Calculated properties

We ran PBEsol on the (001) surface of Ti5Ru6As (Immm) (12.9 Å film) and found that its DOS near EF (about ±0.2 eV) is 0.652 states/eV per atom.